{"formula": "Y3ScO6", "sg": "R3", "case": "-0.8% uniaxial strain along [0001]", "xc": "HSE06 hybrid DFT", "m_e* [m₀]": 0.61}
{"formula": "Al6N3P2As", "sg": "Pmm2", "case": "at 4 GPa", "xc": "rMS-RPBEl", "N(E) within ~0.4 eV of E_F [states/eV per atom]": 0.114}
{"formula": "COTe", "sg": "R3m", "case": "-1% uniaxial strain along [11-20]", "xc": "rVV10", "remark": "doubtful: the differences between the cells may be largely numerical noise or rounding; without LO-TO splitting", "highest optical phonon frequency at Γ [cm^-1]": 1874}
{"formula": "Be3ZnS3Te", "sg": "Pm", "xc": "PBE0", "theoretical bandgap energy [eV]": 2.75}
{"formula": "TiMoS2Se2", "sg": "P3m1", "case": "+3% uniaxial strain along [11-20], other dimensions held", "xc": "r²SCAN+D3(BJ)", "theoretical bandgap energy [eV]": 0.00}
{"formula": "La4AlSbSe2", "sg": "P2/m", "xc": "GGA-PBEsol", "theoretical bandgap energy [eV]": 0.00}
{"formula": "Co2MnGa", "sg": "P4/mmm", "case": "started as P4/mmm (form 1)", "xc": "r2SCAN meta-GGA", "bulk modulus B [GPa]": 160}
{"formula": "ordered Cd0.5Hg0.5Se", "sg": "Fd-3m", "xc": "TM", "remark": "doubtful: it includes the strain energy of another functional's geometry", "formation energy from the elements [eV atom⁻¹]": -0.28}
{"formula": "SnHg2STe2", "sg": "P-3m1", "xc": "HSE06 hybrid DFT", "remark": "doubtful: it includes the strain energy of another functional's geometry", "formation energy from the elements [eV atom⁻¹]": -0.09}
{"formula": "Co3Ni3In2", "sg": "R3m", "xc": "r2SCAN meta-GGA", "net magnetization [μ_B/atom]": 0.77}
{"formula": "FeRuPt4Ni4", "sg": "P4mm", "xc": "HSE06 hybrid DFT", "N(E) within ~0.2 eV of E_F [states/eV per atom]": 0.406, "spin polarization P close to the Fermi level [%]": -16.11, "maximum atom-resolved spin moment [Bohr magnetons]": 3.420}
{"formula": "ordered Al0.5Ga0.5N", "sg": "P3m1", "xc": "r2SCAN meta-GGA", "single-crystal elastic constant C13 [GPa]": 100.3, "single-crystal elastic constant C33 [GPa]": 397.7, "single-crystal elastic constant C44 [GPa]": 107.2, "ν_H": 0.252, "empirically predicted hardness H_V [GPa]": 18.35, "polycrystalline longitudinal sound velocity [km s⁻¹]": 8.789}
{"formula": "Co3Pt5", "sg": "P4/mmm", "xc": "HSE06 hybrid DFT", "theoretical bandgap energy [eV]": 0.00}
{"formula": "Pb3CdSe4", "sg": "I4/mmm", "case": "at 6 GPa", "xc": "HSE06 hybrid DFT", "V/N [Å3/atom]": 25.4}
{"formula": "MnSnCl6", "sg": "P312", "case": "on the lattice of MgSnCl6", "xc": "mTASK", "maximum atom-resolved spin moment [Bohr magnetons]": 4.652}
{"formula": "MoCu2Co", "sg": "Cmcm", "xc": "GGA-PBEsol", "theoretical bandgap energy [eV]": 0.00}